Calculated properties

formula; space group; system; measured; functional; result
TaNbC2; P4/mmm; Hf substituting for Nb, 1 in 8; -; r²SCAN; "a 3.170 angstrom; c 4.482 angstrom; mean distance between the dopant and its 6 nearest neighbours 2.252 angstrom; volumetric strain based on volume per atom 0.582 %"
zinc blende InSb; F-43m; (110) face, 9.4-Å-thick slab; bulk InSb (cubic, F-43m): band gap = 0.18 eV (300 K); PBE; calculated smallest valence-to-conduction band gap at the same k-point 0.705 eV
orthorhombic MoS₈W₃; Imm2; V_S⁰ (site 4 of 4), 24-site supercell, all Δμ = 0 relative to the elemental phases; -; PET-OMat-S+D3(BJ) (machine-learned potential); formation enthalpy 3.52 eV
orthorhombic BC₅Li; Amm2; (010) face, 3.8-Å-thick slab; -; PBE; work function 5.68 eV
monoclinic Li₂MoO₄V; C2/m; (010) face, 4.1-Å-thick slab; -; LDA; "electronic density of states near the Fermi level (within about 0.2 eV) 0.336 states/eV per atom; spin polarization near EF 1.02 %; largest local magnetic moment (spin contribution) 0.492 μ_B"
antifluorite Na₂Te; -; (111) face, 16.4-Å-thick slab; -; revPBE; E_vac − E_VBM 4.00 eV
rhombohedral Hf₃La₄O₁₄Zr; R-3m; -; -; MACE-MPA-0 (machine-learned potential); "isotropic shear modulus μ (Hill approximation) 86.40 GPa; aggregate Young's modulus Y (VRH) 221.6 GPa; highest Γ-point phonon frequency of the simulation cell 717.7 cm^-1; mixing energy relative to La₂Zr₂O₇ and La₂Hf₂O₇ in the Fd-3m structure -0.649 meV/atom; polycrystalline Poisson's ratio ν (Hill average) 0.282; aggregate compressional wave velocity VP 6.221 km s⁻¹"
phenacite-type Ge₃N₄; -; -; Ge3N4 (γ, spinel, Fd-3m): shear modulus = 141 GPa (nanoindentation); PBE; "isotropic shear modulus μ (Hill approximation) 78.87 GPa; aggregate Young's modulus Y (VRH) 205.6 GPa; second-order elastic constant C11 281.4 GPa; second-order elastic constant C12 143.4 GPa; second-order elastic constant C13 84.08 GPa; second-order elastic constant C33 385.4 GPa"